Computed values

zinc orthosilicate (Pbca), Na interstitial by a hydrogen-like model (on r²SCAN's band mass) (remark: a hydrogen-like estimate) → defect's donor level, below the conduction-band bottom 0.08 eV, defect's deepest level, from the nearer band edge 0.08 eV
barium divanadate (P-1), Ti on the vanadium site by r²SCAN, against HSE06's band edges → defect's donor level, below the conduction-band bottom 3.40 eV, defect's deepest level, from the nearer band edge 1.75 eV, defect's acceptor level, above the valence-band top 1.75 eV, defect's classical barrier to capture 1.70 eV, peak energy of the acceptor's emission 2.61 eV
ordered ZnGe0.5Si0.5P2 (I-4), Tl on the Zn site by a hydrogen-like model (on r²SCAN's band mass) (remark: a hydrogen-like estimate) → defect's donor level, below the conduction-band bottom 0.05 eV, defect's deepest level, from the nearer band edge 0.05 eV
magnesium boronitride (P63/mmc), Al interstitial by a hydrogen-like model (on r²SCAN's band mass) (remark: a hydrogen-like estimate) → defect's donor level, below the conduction-band bottom 0.07 eV
ordered Mg0.25Cd0.75Te (Amm2), P on the Te site by r²SCAN+rVV10, against HSE06's band edges → defect's donor level, below the conduction-band bottom 1.89 eV
orthorhombic zinc tin nitride (Pna21), Nb on the Sn site by a hydrogen-like model (on r²SCAN's band mass) (remark: a hydrogen-like estimate) → defect's donor level, below the conduction-band bottom 0.01 eV, defect's deepest level, from the nearer band edge 0.01 eV
δ′-SrSiO3 (P21/c), interstitial Na by r²SCAN, against HSE06's band edges → defect's donor level, below the conduction-band bottom 0.57 eV, defect's deepest level, from the nearer band edge 0.57 eV
Bi3O2S3 (I4/mmm), interstitial Al by a hydrogen-like model (on r²SCAN+rVV10's band mass) (remark: a hydrogen-like estimate) → defect's donor level, below the conduction-band bottom 0.00 eV
ordered Hg0.2Cd0.8S (R3m), Au on the Hg site by r²SCAN, against HSE06's band edges → defect's donor level, below the conduction-band bottom 1.14 eV, defect's acceptor level, above the valence-band top 0.86 eV, defect's deepest level, from the nearer band edge 0.65 eV
BiYO3 (R3c), Mg interstitial by r²SCAN, against HSE06's band edges → defect's donor level, below the conduction-band bottom 1.49 eV, defect's deepest level, from the nearer band edge 1.49 eV
In4CdAs4Se (R3m), S interstitial by r²SCAN+rVV10, against HSE06's band edges → defect's donor level, below the conduction-band bottom 0.34 eV, defect's deepest level, from the nearer band edge 0.10 eV
Ir3Si5 (P21/c), Li interstitial by r²SCAN, against HSE06's band edges → defect's donor level, below the conduction-band bottom 0.19 eV, defect's acceptor level, above the valence-band top 1.31 eV, defect's deepest level, from the nearer band edge 0.19 eV